Computed values

| crystal | system | method | remark | ε<sub>∞</sub> (mean) |
|---|---|---|---|---|
| tetragonal (P42/nmc) phase of HfO<sub>2</sub> doped with Lu on 6.25% of cation sites, with 1.56% of the O sites vacant for charge compensation | +2% biaxial strain relative to the polar phase's (001) plane, lowest-energy orientation for this phase, one Hf<sub>30</sub>Lu<sub>2</sub>O<sub>63</sub> SQS cell | r2SCAN meta-GGA | not checked against measurements; the tetragonal cell is distorted, and is tetragonal only on average | 4.51 |